{"formula": "YAu4 intermetallic", "sg": "C2/m", "case": "Cd replacing Au, 1 out of 24", "xc": "optB88-vdW", "remark": "doubtful: it includes the strain energy of another functional's geometry", "substitutional energy [eV]": 0.22}
{"formula": "V5Pd intermetallic", "sg": "C2/m", "case": "Nb replacing vanadium (site 2 of 3), 1 out of 20", "xc": "HSE06", "substitutional energy [eV]": 0.34}
{"formula": "Mg2Si2P3As", "sg": "C2", "case": "Sb substituting for P (site 2 of 2), 1 in 12", "xc": "LDA", "remark": "doubtful: it includes the strain energy of another functional's geometry", "substitutional energy [eV]": 1.09}
{"formula": "tantalum niobium molybdenum sulfide TaNb2MoS8", "sg": "P1", "case": "Sb replacing Nb (site 2 of 2), 1 out of 4", "xc": "rVV10", "substitutional energy [eV]": 4.72}
{"formula": "2H-barium nickelate", "sg": "P63/mmc", "case": "Si replacing O, 1 out of 18", "xc": "PBEsol", "substitutional energy [eV]": 1.32}
{"formula": "La2Ag4ZnAl3", "sg": "C222", "case": "Ge substituting for Al (4-fold site), 1 in 9", "xc": "r2SCAN+D3(BJ)-ATM+SOC", "remark": "doubtful: it includes the strain energy of another functional's geometry", "substitutional energy [eV]": -0.29}
{"formula": "niobium titanium carbide NbTi5C6", "sg": "P2/m", "case": "O replacing C (site 2 of 4), 1 out of 24", "xc": "MACE-MPA-0 (machine-learned potential)", "substitutional energy [eV]": -3.77}
{"formula": "hafnium zinc nitride Hf3Zn3N", "sg": "Fd-3m", "case": "Ta replacing Hf, 1 out of 12", "xc": "r2SCAN+SOC", "remark": "doubtful: it includes the strain energy of another functional's geometry", "substitutional energy [eV]": 0.62}
{"formula": "Ga2Te3", "sg": "I41md", "case": "Si substituting for Ga, 1 in 12", "xc": "AM05", "remark": "doubtful: it includes the strain energy of another functional's geometry", "substitutional energy [eV]": 1.42}
{"formula": "V11Ru", "sg": "C2/m", "case": "Ti substituting for V (site 1 of 5), 1 in 22", "xc": "HSE06", "substitutional energy [eV]": 0.45}
{"formula": "InAl5As3Sb3", "sg": "P3m1", "case": "Si substituting for Sb (site 3 of 3), 1 in 9", "xc": "PET-OMat-S+D3(BJ) (machine-learned potential)", "substitutional energy [eV]": 0.73}
{"formula": "ordered Ta0.5Nb0.5As0.5P0.5", "sg": "Pc", "case": "Zr replacing Ta (site 1 of 2), 1 out of 8", "xc": "PBEsol", "remark": "doubtful", "substitutional energy [eV]": -0.68}
{"formula": "Cu2CdGeS4", "sg": "I-42m", "case": "B substituting for Ge, 1 in 4", "xc": "PBEsol", "substitutional energy [eV]": 0.37}
{"formula": "TiIrCuAl intermetallic", "sg": "F-43m", "case": "Pt replacing Ir, 1 out of 8", "xc": "PET-OMat-S (machine-learned potential)", "substitutional energy [eV]": -0.29}
{"formula": "ordered GaP0.25As0.75", "sg": "Pm", "case": "Se replacing As (site 5 of 6), 1 out of 12", "xc": "MACE-MPA-0 (machine-learned potential)", "substitutional energy [eV]": -0.13}
{"formula": "Pt2Al3 intermetallic", "sg": "P-3m1", "case": "Hf replacing Al (6-fold site), 1 out of 18", "xc": "r2SCAN+SOC", "remark": "doubtful: it includes the strain energy of another functional's geometry", "substitutional energy [eV]": 0.85}